First-principles data

LDA predicts that InAlO3 (space group R32) has a unit-cell edge length a of 5.152 Å, a lattice parameter c of 13.48 Å, a theoretical density of 6.100 g/cm^3, a mean nearest-neighbor separation of 1.957 Å and a mean interatomic distance between aluminum and its 6 nearest neighbouring atoms of 1.938 Å.